compound & case & functional & remark & result \\
\hline
a Ga vacancy near the interface of Al2O3 on Ga-terminated GaAs(001) & 0.1 Å into the GaAs from interface 1, the upper cation-terminated (001) face of GaAs against Al2O3, at a site bonded to 2 As + 3 O & HSE06 & one site in one model; this method missed its lab check & isotropic As-75 hyperfine coupling constant of the atom with the largest spin density, charge state -2 566.0 MHz \\
As_In point defect close to the HfO$_{2}$/InAs(001) interface, In-terminated on the InAs side & 6.7 Å into the InAs from interface 2, the lower cation-terminated (001) face of InAs against HfO2, at a site bonded to 4 As & HSE06 & one site in one model; this method missed its lab check & isotropic As-75 hyperfine coupling constant of the atom with the largest spin density, charge state +1 224.3 MHz \\